Simulation summary

compound; symmetry; method; remark; volume per atom [Å^3/atom]
Te2Se; C2, #5; PET-OMat-S (machine-learned potential); doubtful: it relaxed to a cell whose proportions differ from the given one's by over 8%; 32
ZrTiGe2Si2; F222, #22; DFT (PBEsol); -; 16